First-principles data

- rhombohedral BaFe4O4(AsO4)2 (R3m): r²SCAN+U energy lowering from the trial's own spin structure to the most stable one found, whether collinear or non-collinear 9.7 meV per magnetic atom, energy gain of noncollinear order at fixed geometry 12.5 meV per magnetic atom, spin-spin angle θ_ij of the nearest noncollinear pair 120 °, energy gain of noncollinear order over the lowest collinear state 9.7 meV per magnetic atom, E(lowest coplanar or collinear) − E(noncoplanar) 0.0 meV per magnetic atom, stabilization energy of the lowest collinear or noncollinear state relative to the ferromagnet 175 meV per magnetic atom
- triclinic Na9Li4Fe3Zr3Ti5O27 (P1): r²SCAN energy lowering from the trial's own spin structure to the most stable one found, whether collinear or non-collinear 0.0 meV per magnetic atom, energy gain of noncollinear order at fixed geometry 0.0 meV per magnetic atom, energy gain of noncollinear order over the lowest collinear state 0.0 meV per magnetic atom, E(lowest coplanar or collinear) − E(noncoplanar) 0.0 meV per magnetic atom, stabilization energy of the lowest collinear or noncollinear state relative to the ferromagnet 131 meV per magnetic atom, μ₀M (noncollinearity allowed) 0.10 T